DFT results

Task: estimate the B2GP-PLYP-D3(BJ)//ωB97X-D3(BJ) result for the electron-induced dipolar dissociation of gaseous CoBr(CO) into Br⁻ and Co(CO)⁺ (remark: not checked against measurements).
Answer: thermochemical threshold at 0 K 7.77 eV

Q: What does r2SCAN-D4//ωB97X-D3(BJ) give for the gas-phase dissociative ionization e⁻ + Pd(allyl)H → Pd(allyl) + H⁺ + 2 e⁻ (remark: not checked against measurements)?
A: The thermochemical threshold at 0 K is 16.47 eV.

Task: estimate the B2GP-PLYP-D3(BJ)//ωB97X-D3(BJ) result for the gas-phase dissociative ionization e⁻ + nPrNH2 → CH3CH2CH2NH⁺ (rearranged) + H + 2 e⁻ (parent molecule: propylamine) (remark: this method's mean absolute error is over its lab check's limit).
Answer: thermochemical threshold at 0 K 9.30 eV

Q: What does CCSD(T)//ωB97X-D3(BJ) give for the electron-induced dipolar dissociation of gaseous HSO2 into H⁻ and SO2⁺ (remark: not checked against measurements)?
A: The thermochemical threshold at 0 K is 12.27 eV.

Q: What does r2SCAN-D4//ωB97X-D3(BJ) give for the gas-phase dissociative ionization e⁻ + HfI(NMe2)3 → HfI(NMe2)2 + NMe2⁺ + 2 e⁻ (remark: not checked against measurements; a ground state's spin is unsure; the ion is taken intact, though it has a lower isomer)?
A: The thermochemical threshold at 0 K is 12.65 eV.

Q: What does PBE0-D3(BJ)//ωB97X-D3(BJ) give for the gas-phase ion-pair formation e⁻ + InBr3(NCMe) → InBr3⁻ + MeCN⁺ + e⁻ (NCMe: acetonitrile) (remark: not checked against measurements)?
A: The thermochemical threshold at 0 K is 10.17 eV.

Q: What does ωB97M-V//ωB97X-D3(BJ) give for the InH3⁻ + AsH3 channel of dissociative attachment to InH3(AsH3) in the gas phase (remark: not checked against measurements)?
A: The thermochemical threshold at 0 K is -0.22 eV.

Task: estimate the B2GP-PLYP-D3(BJ)//ωB97X-D3(BJ) result for the gas-phase DEA reaction OF2 + e⁻ → OF⁻ + F (remark: not checked against measurements).
Answer: thermochemical threshold at 0 K -0.73 eV

Task: estimate the PBE0-D3(BJ)//ωB97X-D3(BJ) result for the gas-phase dissociative ionization e⁻ + B(OEt) → B + OEt⁺ (rearranged) + 2 e⁻ (remark: not checked against measurements).
Answer: thermochemical threshold at 0 K 12.49 eV

Q: What does PBE0-D3(BJ)//ωB97X-D3(BJ) give for Cl⁻ production by DEA to gas-phase AlF2Cl with AlF2 as the neutral fragment (remark: not checked against measurements)?
A: The thermochemical threshold at 0 K is 1.32 eV.

Task: estimate the r2SCAN-D4//ωB97X-D3(BJ) result for the gas-phase dissociative ionization e⁻ + ZnMe2(NHMe2) → ZnMe(NHMe2)⁺ + CH3 + 2 e⁻ (remark: not checked against measurements).
Answer: thermochemical threshold at 0 K 7.77 eV

Q: What does ωB97M-V//ωB97X-D3(BJ) give for the gas-phase ion-pair formation e⁻ + IrFCl3 → IrFCl2⁺ + Cl⁻ + e⁻ (remark: not checked against measurements; a ground state's spin is unsure)?
A: The thermochemical threshold at 0 K is 8.61 eV.

Task: estimate the CCSD(T)//ωB97X-D3(BJ) result for the gas-phase dissociative ionization e⁻ + MgCp(SH) → MgCp + SH⁺ + 2 e⁻ (remark: not checked against measurements).
Answer: thermochemical threshold at 0 K 13.99 eV

Q: What does ωB97M-V//ωB97X-D3(BJ) give for the gas-phase ion-pair formation e⁻ + In(NMe2)3 → In(NMe2)2⁺ + NMe2⁻ + e⁻ (remark: not checked against measurements; a ground state's spin is unsure)?
A: The thermochemical threshold at 0 K is 8.27 eV.

Q: What does PBE0-D3(BJ)//ωB97X-D3(BJ) give for the electron-induced dipolar dissociation of gaseous SbHCl2 into H⁻ and SbCl2⁺ (remark: not checked against measurements)?
A: The thermochemical threshold at 0 K is 10.24 eV.

Task: estimate the r2SCAN-D4//ωB97X-D3(BJ) result for the gas-phase dissociative electron attachment e⁻ + SiMe2Br2 → SiMe2Br⁻ + Br (remark: not checked against measurements).
Answer: thermochemical threshold at 0 K 2.62 eV

Q: What does B2GP-PLYP-D3(BJ)//ωB97X-D3(BJ) give for the gas-phase dissociative electron attachment e⁻ + Mg(NEt2)(OH) → Mg(OH) + NEt2⁻ (remark: not checked against measurements)?
A: The thermochemical threshold at 0 K is 2.32 eV.

Task: estimate the r2SCAN-D4//ωB97X-D3(BJ) result for the gas-phase ion-pair formation e⁻ + Nb(NtBu)Cl2 → Nb(NtBu)Cl⁺ + Cl⁻ + e⁻ (remark: not checked against measurements).
Answer: thermochemical threshold at 0 K 8.19 eV

Q: What does PBE0-D3(BJ)//ωB97X-D3(BJ) give for the gas-phase electron-impact dissociative ionization e + TiOF → TiF⁺ + O + 2e (remark: not checked against measurements)?
A: The thermochemical threshold at 0 K is 13.55 eV.

Q: What does r2SCAN-D4//ωB97X-D3(BJ) give for the gas-phase electron-impact dissociative ionization e + NH2OH → HONH⁺ + H + 2e (parent molecule: hydroxylamine)?
A: The thermochemical threshold at 0 K is 13.12 eV.

Q: What does PBE0-D3(BJ)//ωB97X-D3(BJ) give for neutral loss of NH2 on electron ionization of gaseous GeF(NH2)2 (products: GeF(NH2)⁺ + NH2 + 2 e⁻) (remark: not checked against measurements)?
A: The thermochemical threshold at 0 K is 10.98 eV.

Q: What does ωB97M-V//ωB97X-D3(BJ) give for the electron-induced dipolar dissociation of gaseous SnH3F into F⁻ and SnH3⁺ (remark: not checked against measurements)?
A: The thermochemical threshold at 0 K is 9.23 eV.

Q: What does ωB97M-V//ωB97X-D3(BJ) give for the gas-phase ion-pair formation e⁻ + As(NMe2)2 → As(NMe2)⁺ + NMe2⁻ + e⁻ (remark: not checked against measurements)?
A: The thermochemical threshold at 0 K is 8.70 eV.

Task: estimate the B2GP-PLYP-D3(BJ)//ωB97X-D3(BJ) result for gas-phase H2O⁺ formation via e⁻ + TaCl5(OH2) → TaCl5 + H2O⁺ + 2e⁻ (remark: not checked against measurements).
Answer: thermochemical threshold at 0 K 13.21 eV

Task: estimate the PBE0-D3(BJ)//ωB97X-D3(BJ) result for dissociative electron ionisation of an isolated GeH2(CO) molecule giving neutral GeH(CO), H⁺ and 2 outgoing electrons (remark: not checked against measurements).
Answer: thermochemical threshold at 0 K 16.23 eV

Task: estimate the ωB97M-V//ωB97X-D3(BJ) result for the gas-phase ion-pair formation e⁻ + SiPh → Si⁺ + Ph⁻ + e⁻ (remark: not checked against measurements).
Answer: thermochemical threshold at 0 K 10.36 eV

Q: What does PBE0-D3(BJ)//ωB97X-D3(BJ) give for the gas-phase dissociative ionization e⁻ + Fe(CO)3(CNMe) → Fe(CO)3 + CNMe⁺ + 2 e⁻ (CNMe: methyl isocyanide) (remark: not checked against measurements; a ground state's spin is unsure)?
A: The thermochemical threshold at 0 K is 12.83 eV.

Q: What does r2SCAN-D4//ωB97X-D3(BJ) give for the gas-phase DEA reaction TiOI2 + e⁻ → TiOI⁻ + I (remark: not checked against measurements)?
A: The thermochemical threshold at 0 K is 1.51 eV.

Task: estimate the r2SCAN-D4//ωB97X-D3(BJ) result for the gas-phase dissociative ionization e⁻ + GaCpMe → GaMe⁺ + Cp + 2 e⁻ (remark: not checked against measurements).
Answer: thermochemical threshold at 0 K 9.08 eV

Task: estimate the B2GP-PLYP-D3(BJ)//ωB97X-D3(BJ) result for the gas-phase dissociative electron attachment e⁻ + GaCl2(OtBu) → GaCl2⁻ + OtBu (remark: not checked against measurements).
Answer: thermochemical threshold at 0 K 0.84 eV

Task: estimate the r2SCAN-D4//ωB97X-D3(BJ) result for gas-phase formation of the bare Mn⁺ ion via e⁻ + Mn(CO) → Mn⁺ + CO + 2e⁻ (remark: not checked against measurements).
Answer: thermochemical threshold at 0 K 6.96 eV

Task: estimate the B2GP-PLYP-D3(BJ)//ωB97X-D3(BJ) result for the gas-phase ion-pair formation e⁻ + Ge(OH)2 → Ge(OH)⁺ + OH⁻ + e⁻ (remark: not checked against measurements).
Answer: thermochemical threshold at 0 K 9.61 eV